At the PET-OMat-S (machine-learned potential) level, a (10-11)-oriented Mn2SrF6 surface (P-31m, trigonal) (7.0 Å slab) shows a surface energy of 0.42 J m-2.
According to r2SCAN+rVV10, the (001) surface of Pb2O3 (Pnma) (11.7 Å film) (remark: doubtful: the cells may differ in a second way, such as a distortion that only some of them made, so their differences needn't come from the stated change) has a surface energy of 0.88 J m-2.
According to HSE06, a (100)-oriented Sc5SeS5 surface (C2/m, monoclinic) (5.5 Å slab) (remark: doubtful: it includes the strain energy of another functional's geometry) has a surface energy of 1.58 J m-2.
According to MACE-MPA-0 (machine-learned potential), a (10-10)-oriented Fe surface (P6/mmm, hexagonal) (4.5 Å slab) has a surface energy of 2.08 J m-2. Experimentally, Fe (δ, Im-3m) has a mean surface energy of 2.22 J/m² (high temperature, near melting point).
According to PET-OMat-S (machine-learned potential), a (100)-oriented UPS surface (P4/nmm, tetragonal) (7.4 Å slab) has a surface energy of 1.13 J m-2.
At the HSE06 level, a (100)-oriented InZnLa6 surface (I4/mmm, tetragonal) (10.6 Å slab) (remark: doubtful: it includes the strain energy of another functional's geometry) shows a surface energy of 0.68 J m-2.
At the HSE06 level, a (110)-oriented InZnRhZr surface (F-43m, cubic) (6.9 Å slab) (remark: doubtful: it includes the strain energy of another functional's geometry) shows a surface energy of 1.42 J m-2.
According to MS-PBEl, a (010)-oriented PdHfSb surface (Pnma, orthorhombic) (10.9 Å slab) (remark: doubtful: it includes the strain energy of another functional's geometry) has a surface energy of 1.22 J m-2.
According to PET-OMat-S (machine-learned potential), a (100)-oriented SnAg5 surface (Cmmm, orthorhombic) (4.2 Å slab) has a surface energy of 0.73 J m-2.
According to r²SCAN, a (100)-oriented AuLaO3 surface (P21/m, monoclinic) (11.4 Å slab) has a surface energy of 0.68 J m-2.
At the r²SCAN level, a (10-10)-oriented Al3Zn2NiY3 surface (P-62m, hexagonal) (12.0 Å slab) shows a surface energy of 1.37 J m-2.
According to PBEsol, the (010) surface of CuGaSTe (Cc) (8.0 Å film) has a surface energy of 0.41 J m-2.
According to PBEsol, a (001)-oriented RuMgO4 surface (P21/c, monoclinic) (10.0 Å slab) has a surface energy of 1.12 J m-2.
At the SevenNet-0 (machine-learned potential) level, a (010)-oriented LaSbP2 surface (Cm, monoclinic) (11.9 Å slab) (remark: doubtful: the cells may differ in a second way, such as a distortion that only some of them made, so their differences needn't come from the stated change) shows a surface energy of 0.70 J m-2.
At the HSE06 level, the (001) surface of TaNbGe (Pnma) (12.7 Å film) (remark: doubtful: it includes the strain energy of another functional's geometry) shows a surface energy of 2.44 J m-2.
According to HSE06, a (100)-oriented Sr2Sb2Te surface (I4/mmm, tetragonal) (4.3 Å slab) (remark: doubtful: it includes the strain energy of another functional's geometry) has a surface energy of 0.29 J m-2.